Al2CoIr2FeTa2 (P-4m2, No. 115) / AM05 / density of electronic states g(E) within roughly 0.2 eV on either side of the Fermi level: 0.600 states/eV per atom / spin polarization near the Fermi level: 36.17 % / maximum site-projected spin moment: 1.276 μB
Sr2Ni2As2N (C2/m), +2% uniaxial strain along [001], other dimensions held / r²SCAN+rVV10 / density of electronic states g(E) within roughly 0.2 eV on either side of the Fermi level: 0.590 states/eV per atom
V-Fe-Co-Ni compound VFeCoNi (Pmmm, No. 47), lattice parameters set to VFeCoAg values / PBEsol+SOC (remark: doubtful) / density of electronic states g(E) within roughly 0.2 eV on either side of the Fermi level: 0.650 states/eV per atom / maximum site-projected spin moment: 2.092 μB / maximum absolute site-resolved orbital moment m_orb: 0.051 μB
Pd7Pb (Fm-3m), at 6 GPa / PBEsol / density of electronic states g(E) within roughly 0.2 eV on either side of the Fermi level: 1.214 states/eV per atom
Pd6In (R-3), on the lattice of Au6In / r²SCAN / density of electronic states g(E) within roughly 0.2 eV on either side of the Fermi level: 0.992 states/eV per atom
WInOCl4 (C2/m), on the lattice of WInOBr4 / rev-vdW-DF2 (remark: doubtful: the average over energy may be far from the value at the Fermi level itself, and can even change the other way) / density of electronic states g(E) within roughly 0.2 eV on either side of the Fermi level: 0.849 states/eV per atom
Ca-Pt-Ga compound Ca2Pt2Ga (Immm, No. 71) / r²SCAN+SOC / density of electronic states g(E) within roughly 0.2 eV on either side of the Fermi level: 0.374 states/eV per atom
hafnium tantalum nitride (HfTa2N) (P4/nmm, No. 129) / HSE12s+SOC / density of electronic states g(E) within roughly 0.2 eV on either side of the Fermi level: 0.472 states/eV per atom
Ru2NiSn (P4/mmm) / HISS / density of electronic states g(E) within roughly 0.2 eV on either side of the Fermi level: 0.457 states/eV per atom / Fermi velocity averaged over the Fermi surface: 4.018 10⁵ m/s
Ni-In-Sn compound Ni5In2Sn (I4/mmm, No. 139) / r²SCAN / density of electronic states g(E) within roughly 0.2 eV on either side of the Fermi level: 0.595 states/eV per atom
Ti-Nb-Mo-Ni compound Ti2Nb2MoNi (P4mm, No. 99) / EV93 / density of electronic states g(E) within roughly 0.2 eV on either side of the Fermi level: 1.083 states/eV per atom
Hf-Co compound Hf2Co (I4/mcm, No. 140) / SG4 / density of electronic states g(E) within roughly 0.2 eV on either side of the Fermi level: 1.051 states/eV per atom
Ta-Tc-Ir-Al compound TaTcIrAl (P4_2/mmc, No. 131) / r²SCAN / density of electronic states g(E) within roughly 0.2 eV on either side of the Fermi level: 0.102 states/eV per atom
erbium palladium antimonide (ErPdSb) (F-43m, No. 216) / PBEsol / density of electronic states g(E) within roughly 0.2 eV on either side of the Fermi level: 2.798 states/eV per atom / Fermi velocity averaged over the Fermi surface: 0.673 10⁵ m/s / spin polarization near the Fermi level: -91.50 % / maximum site-projected spin moment: 2.603 μB
Pb2Te2Se (Cmcm, No. 63) / SG4 / density of electronic states g(E) within roughly 0.2 eV on either side of the Fermi level: 0.555 states/eV per atom
hafnium copper silicide (HfCuSi) (P6_3/mmc, No. 194) / r²SCAN+rVV10 / density of electronic states g(E) within roughly 0.2 eV on either side of the Fermi level: 0.334 states/eV per atom
Hf-Ta-Nb compound HfTa3Nb4 (Cmmm, No. 65) / SCAN / density of electronic states g(E) within roughly 0.2 eV on either side of the Fermi level: 1.529 states/eV per atom
V-Ni-Rh compound V2NiRh (Cmcm, No. 63) / PBEsol / density of electronic states g(E) within roughly 0.2 eV on either side of the Fermi level: 1.087 states/eV per atom
Ni-Cu-Al compound Ni4CuAl3 (P4/mmm, No. 123) / PBEsol / density of electronic states g(E) within roughly 0.2 eV on either side of the Fermi level: 0.516 states/eV per atom
titanium vanadium germanide (TiVGe2) (Pmm2, No. 25), (100) biaxial strain, ε = +1.5% / LAK / density of electronic states g(E) within roughly 0.2 eV on either side of the Fermi level: 0.578 states/eV per atom / Fermi velocity averaged over the Fermi surface: 4.695 10⁵ m/s
Ru2La2MgLiSi4 (C222, No. 21) / r²SCAN+SOC / density of electronic states g(E) within roughly 0.2 eV on either side of the Fermi level: 0.693 states/eV per atom
V-Cr-Ru compound V5CrRu4 (P4/mmm, No. 123) / r²SCAN / density of electronic states g(E) within roughly 0.2 eV on either side of the Fermi level: 1.112 states/eV per atom / G_Hill: 104.4 GPa / Young's modulus (Voigt–Reuss–Hill average): 277.1 GPa / single-crystal elastic constant C11: 416.6 GPa / single-crystal elastic constant C12: 187.5 GPa / single-crystal elastic constant C13: 195.5 GPa
palladium niobium selenide (PdNb2Se6) (C2/m, No. 12) / rev-vdW-DF2 / density of electronic states g(E) within roughly 0.2 eV on either side of the Fermi level: 0.543 states/eV per atom
zinc tin selenide (ZnSnSe) (P3m1, No. 156) / r²SCAN / density of electronic states g(E) within roughly 0.2 eV on either side of the Fermi level: 0.328 states/eV per atom / Fermi velocity averaged over the Fermi surface: 8.497 10⁵ m/s
PtCu (C2) / r²SCAN (remark: doubtful: the k-mesh, or the interpolation on it, may be too coarse) / density of electronic states g(E) within roughly 0.2 eV on either side of the Fermi level: 0.615 states/eV per atom
LiYbAg2Sb2 (P-3m1) / HSE06 / density of electronic states g(E) within roughly 0.2 eV on either side of the Fermi level: 0.325 states/eV per atom
Ag-Zn-Ga compound Ag6ZnGa (P-6m2, No. 187), external pressure of 3 GPa / r²SCAN+D3(BJ) (remark: doubtful: the k-mesh, or the interpolation on it, may be too coarse) / density of electronic states g(E) within roughly 0.2 eV on either side of the Fermi level: 0.276 states/eV per atom
titanium silicide (Ti3Si) (Cmcm, No. 63) / r²SCAN / density of electronic states g(E) within roughly 0.2 eV on either side of the Fermi level: 0.647 states/eV per atom
Ir-Pb compound Ir3Pb4 (R-3m, No. 166) / LDA / density of electronic states g(E) within roughly 0.2 eV on either side of the Fermi level: 0.543 states/eV per atom
Ca-Co-Cd compound Ca2Co3Cd (R-3m, No. 166) / LDA / density of electronic states g(E) within roughly 0.2 eV on either side of the Fermi level: 0.862 states/eV per atom / spin polarization near the Fermi level: -53.74 % / maximum site-projected spin moment: 1.166 μB / MAE per atom (> 0 for easy axis): 0.016 meV atom⁻¹ / K_u: 0.161 MJ/m³ / orbital moment of the most magnetic element: 0.084 μB
Ca-Ti-Ir-Al compound CaTiIrAl (P4/nmm, No. 129), (110) biaxial strain, ε = -0.5% / PBEsol (remark: doubtful: the average over energy may be far from the value at the Fermi level itself, and can even change the other way) / density of electronic states g(E) within roughly 0.2 eV on either side of the Fermi level: 0.328 states/eV per atom
Nb2C (P-3m1), +2.25% biaxial strain in the (10-10) plane / HSE06 / density of electronic states g(E) within roughly 0.2 eV on either side of the Fermi level: 0.207 states/eV per atom / Fermi velocity averaged over the Fermi surface: 3.739 10⁵ m/s / E_strained − E_unstrained: 16.48 meV atom⁻¹ / mean in-plane normal stress in the tension-positive convention: 9.265 GPa